Computed values

crystal; space group; experimental value; method; result
Mn2FeNiCu; Cmmm; -; r2SCAN meta-GGA; "density 7.66 g/cm³; cohesive energy 3.94 eV/atom; states at Fermi level 0.624 per eV per atom"
Sc3C2Cl; P-3m1; -; r2SCAN meta-GGA; "density 3.58 g/cm³; energy above competing phases -70 meV/atom; cohesive energy 5.96 eV/atom"
beta-TeO2; -; "density 5.9 g/cm³ (tellurite, specific gravity of mineral); TeO2 (P41212): cohesive energy 241.8 kcal/mol"; r2SCAN+rVV10; "density 5.80 g/cm³; energy above competing phases 7 meV/atom; cohesive energy 3.85 eV/atom"
TeCl6; R-3; -; rev-vdW-DF2; "density 2.97 g/cm³; energy above competing phases 78 meV/atom"
SrCaLaH7; P3m1; -; r2SCAN meta-GGA; "density 3.39 g/cm³; energy above competing phases 22 meV/atom; cohesive energy 3.07 eV/atom"
CaRhSn2; Cmcm; -; r2SCAN meta-GGA; "density 7.11 g/cm³; cohesive energy 4.21 eV/atom; states at Fermi level 0.35 per eV per atom"
OsB2; R-3m; OsB2 (orthorhombic, Pmmn): density 12.83 g/cm³ (theoretical density from lattice); r2SCAN meta-GGA; "density 13.02 g/cm³; cohesive energy 6.98 eV/atom; states at Fermi level 0.375 per eV per atom"
KVW3O12; P1; -; r2SCAN meta-GGA; "density 5.21 g/cm³; energy above competing phases 19 meV/atom; cohesive energy 6.10 eV/atom"
BaIBr; Pnma; BaIBr (Pnma): density 5.2 g/cm³ (single crystal, Eu-doped); r2SCAN+rVV10; "density 5.16 g/cm³; energy above competing phases -46 meV/atom; cohesive energy 4.09 eV/atom"
YPtSi; Pnma; -; r2SCAN meta-GGA; "density 9.27 g/cm³; energy above competing phases 8 meV/atom; cohesive energy 6.11 eV/atom; states at Fermi level 0.41 per eV per atom"
LaZnSbO; P4/nmm; -; r2SCAN+rVV10; "density 6.73 g/cm³; cohesive energy 4.85 eV/atom"
Be3TiN3; P-6m2; -; r2SCAN+rVV10; "density 3.67 g/cm³; energy above competing phases 89 meV/atom; cohesive energy 5.81 eV/atom; states at Fermi level 0.08 per eV per atom"
HgGe6Si12N24; P-6; -; r2SCAN meta-GGA; "density 4.65 g/cm³; cohesive energy 5.32 eV/atom"
RbZn(NO2)3; R3; -; r2SCAN meta-GGA; "density 3.48 g/cm³; cohesive energy 3.75 eV/atom"
HfTeI; P-1; -; optB86b-vdW; "density 7.64 g/cm³; states at Fermi level 0.69 per eV per atom"
LiGaPo2; P-4m2; -; r2SCAN+rVV10; "density 6.42 g/cm³; cohesive energy 2.84 eV/atom"
antiperovskite Sr3SnO; Pm-3m; density 4.78 g/cm³ (perovskite type); r2SCAN meta-GGA; "density 4.84 g/cm³; energy above competing phases -55 meV/atom; cohesive energy 3.98 eV/atom; states at Fermi level 0.00 per eV per atom"
Al3CrO4(OH)4; R3m; -; r2SCAN+rVV10; "density 3.44 g/cm³; energy above competing phases 31 meV/atom; cohesive energy 5.32 eV/atom"
r-BN; R3m; density 2.25 g/cm³ (rhombohedral); r2SCAN+D4; "density 2.32 g/cm³; energy above competing phases -1247 meV/atom"
AgHg2SbI2; I-42d; -; r2SCAN meta-GGA; "density 6.57 g/cm³; energy above competing phases 17 meV/atom; cohesive energy 1.69 eV/atom"
RaBaSn2O6; P-6m2; -; r2SCAN meta-GGA; "density 7.74 g/cm³; energy above competing phases 16 meV/atom; cohesive energy 5.10 eV/atom"
tsumoite (BiTe); -; density 8.16 g/cm³ (tsumoite, measured specific gravity); DFT (PBEsol); "density 8.31 g/cm³; states at Fermi level 0.02 per eV per atom"
K3Cu4S4; C2/m; -; r2SCAN+rVV10; "density 3.66 g/cm³; energy above competing phases -30 meV/atom; cohesive energy 3.68 eV/atom; states at Fermi level 0.35 per eV per atom"
Zn(SeCN)2; I-4; -; r2SCAN meta-GGA; "density 2.99 g/cm³; energy above competing phases 357 meV/atom; cohesive energy 4.36 eV/atom"
OsIrAlB2; P4/nmm; -; r2SCAN meta-GGA; "density 12.96 g/cm³; cohesive energy 6.69 eV/atom; states at Fermi level 0.256 per eV per atom"
ZrNiPd2; I4/mmm; -; r2SCAN meta-GGA; "density 9.94 g/cm³; energy above competing phases 108 meV/atom; cohesive energy 5.24 eV/atom; states at Fermi level 0.42 per eV per atom"
K2Sn(BO3)2; R-3m; -; r2SCAN meta-GGA; "density 3.80 g/cm³; energy above competing phases 5 meV/atom; cohesive energy 5.43 eV/atom"
Na9Li16Lu6Ir5; P4/mmm; -; r2SCAN meta-GGA; "density 4.49 g/cm³; energy above competing phases 29 meV/atom; cohesive energy 2.96 eV/atom; states at Fermi level 0.44 per eV per atom"
YBiTe; P4/nmm; -; r2SCAN meta-GGA; "density 7.85 g/cm³; energy above competing phases 19 meV/atom; cohesive energy 4.07 eV/atom; states at Fermi level 0.14 per eV per atom"
LaPdP; P63/mmc; -; optB86b-vdW; "density 7.35 g/cm³; energy above competing phases -88 meV/atom; states at Fermi level 0.18 per eV per atom"
Ra2MgF6; I4/mmm; -; r2SCAN meta-GGA; "density 6.91 g/cm³; energy above competing phases -1 meV/atom; cohesive energy 5.11 eV/atom"
TiRuB; P-62m; -; r2SCAN meta-GGA; "density 7.71 g/cm³; cohesive energy 6.55 eV/atom; states at Fermi level 0.29 per eV per atom"